- VCo2Si (Fm-3m): PBE net spin moment 0.73 Bohr magnetons per atom
- Mn$_{2}$NiO$_{3}$ (P-3m1, #164), (10-10) surface plane, 5.3 Å slab: PBEsol net spin moment 1.62 Bohr magnetons per atom
- TaTiO$_{4}$ (Cmmm, #65), (010) surface plane, 13.6 Å slab: PBE net spin moment 0.12 Bohr magnetons per atom
- SrMn2As2 (P-3m1), (11-20) surface, 7.9 Å film: r2SCAN (remark: not the ground state) net spin moment 1.48 Bohr magnetons per atom